Calculated properties

PBEsol on HSE06 bands with spin–orbit coupling gives SiGe [P4322, No. 95] (remark: doubtful) an electron mobility at 300 K (mean over directions) of 375.3 cm²/(V s), an electron mobility at 300 K (in the basal plane) of 419.4 cm²/(V s), an electron mobility at 300 K (along c) of 287.3 cm²/(V s), an electron mobility at 300 K (along the stress) of 287.3 cm²/(V s) and an electron mobility at 300 K (across the stress, on average) of 419.4 cm²/(V s).
PBEsol on HSE06 bands with spin–orbit coupling predicts that TiSi3C4 [Amm2, No. 38] (+2.25% uniaxial strain parallel to [010]) has an electron mobility at 300 K (mean over directions) of 595.3 cm²/(V s), an electron mobility at 300 K (along the stress) of 430.4 cm²/(V s) and an electron mobility at 300 K (across the stress, on average) of 677.8 cm²/(V s).